Simulation summary

Within DFT-r2SCAN, LaNiRhGa [R3m] is found to have a dip position in the reflection spectrum of 670 nm and a minimum reflectance of the dip of 54 %.
Within r²SCAN+rVV10, YBi2 [I4/mcm] is found to have a dip position in the reflection spectrum of 560 nm and a minimum reflectance of the dip of 50 %.
Within DFT-r2SCAN, MgAg<sub>5</sub>Zn<sub>6</sub> [Immm] is found to have a dip position in the reflection spectrum of 490 nm and a minimum reflectance of the dip of 70 %.
LaAuAs [P6<sub>3</sub>/mmc] was studied in DFT-r2SCAN, where its dip position in the reflection spectrum equals 560 nm and its minimum reflectance of the dip equals 39 %.
Within DFT-r2SCAN, Y<sub>3</sub>RuZn [Fmmm] is found to have a dip position in the reflection spectrum of 410 nm and a minimum reflectance of the dip of 49 %.
Y<sub>8</sub>P<sub>3</sub>S<sub>4</sub> [C2/m] was studied in DFT-r2SCAN, where its dip position in the reflection spectrum equals 440 nm and its minimum reflectance of the dip equals 21 %.
Within r²SCAN+rVV10, CePuAs<sub>2</sub> [P4/mmm] is found to have a dip position in the reflection spectrum of 410 nm and a minimum reflectance of the dip of 33 %.
Ba<sub>2</sub>RhPtGa<sub>6</sub> [R-3m] was studied in DFT-r2SCAN, where its dip position in the reflection spectrum equals 630 nm and its minimum reflectance of the dip equals 53 %.